When Mo at the Rh(111)/TiN(111) coincidence interface with Ti-terminated TiN (one solute atom per 1.00 nm², with TiN strained -0.4% and -0.4% to fit a 16:13 surface-cell match at 13.9° rotation) is calculated with r2SCAN meta-GGA (remark: not checked against measurements; an idealized interface, with no sites tried inside the TiN), the minimum segregation energy over all sites, relative to a substitutional site in bulk Rh (negative if bound) is 0.23 eV.
When Si at the Σ7 (321)[-111] symmetric tilt grain boundary in fcc Rh (substituting for Rh 1.4 Å from the boundary plane, one solute atom per 0.81 nm²) is calculated with r2SCAN meta-GGA (remark: this method missed its lab check), the solute segregation energy, referenced to a substitutional site in bulk Rh (negative values favour segregation) is -0.18 eV.
When interfacial S in the Rh(111)/Al2O3(0001) coincidence interface (alpha polymorph of Al2O3, Al-terminated) (Rh replaced by a solute atom 2.9 Å from the interface, coverage one solute per 0.75 nm², 3 and 1 surface cells matched, relative rotation 30°, Al2O3 strained -2.2% and -2.2%) is calculated with r2SCAN meta-GGA (remark: not checked against measurements; an idealized interface, with no sites tried inside the Al2O3; the cell's two interfaces act on each other across the thin layer; the host has moments that may be an artifact), the solute segregation energy, referenced to a substitutional site in bulk Rh (negative values favour segregation) is -0.12 eV.